We ran r2SCAN meta-GGA on In2GaN3 (P-3m1) (at 15 GPa) (remark: without LO-TO splitting) and found that its highest phonon wavenumber at q = 0 (without LO–TO splitting) is 643 cm⁻¹.

When Li2ZnGeTe4 (I-4) is calculated with HISS+SOC, the conduction-band effective mass is 0.58 m_e.

We ran rVV10 on Mo3SSe4Te (Cm) (-1.2% biaxial strain in the (100) plane) (remark: without LO-TO splitting) and found that its highest phonon wavenumber at q = 0 (without LO–TO splitting) is 375 cm⁻¹.

When TaRh2 (Cmcm) is calculated with PBEsol+DMFT, the long-time d-shell moment in the paramagnet (maximum over sites) is 0.060 Bohr magnetons, the largest instantaneous d-shell magnetic moment is 1.251 Bohr magnetons and the quasi-particle mass in units of the bare band mass is 1.090.

We ran MACE-MPA-0+D3(BJ) (machine-learned potential) on In2Ga2AlAs4P (Cm) and found that its formation energy per atom is -0.28 eV/atom.

When Ca4CuZn (P4/mmm) is calculated with DFT (PBEsol), the volume per atom is 28.1 Å³ per atom.

We ran DFT (PBEsol) on KYPo2 (P63/mmc) and found that its K0 is 27 GPa.

We ran HISS on ScInZr2C4 (Cmmm) and found that its computed E_gap is 0.00 eV.

We ran r2SCAN meta-GGA on PbSnSSe (C2/m) (remark: doubtful: the gap is so narrow that the bands may be crossed or inverted) and found that its computed lowest direct bandgap is 0.102 eV.

We ran DFT (PBEsol) on Mn2FeSn3 (Cmmm) and found that its polycrystalline longitudinal sound velocity is 5.162 km/s, its transverse acoustic velocity vT in polycrystalline form is 2.970 km/s and its θD^el is 377.7 K.

When RbNa2P (Fm-3m) is calculated with MACE-MPA-0 (machine-learned potential), the K0 is 27 GPa.

We ran EAM (force field) on NiAg3 (P4/mmm) (remark: without LO-TO splitting) and found that its highest phonon wavenumber at q = 0 (without LO–TO splitting) is 207 cm⁻¹.